Computed values

Formula & Symmetry & Method & Remark & Energy relative to the composition-weighted average of HfZr$_{2}$TiSi$_{4}$ and NbZr$_{2}$TiSi$_{4}$ in their Pm forms [meV atom⁻¹] \\
\hline
HfNbZr4Ti2Si8 & Pm & WC & doubtful: it includes the strain energy of another functional's geometry & -4.373 \\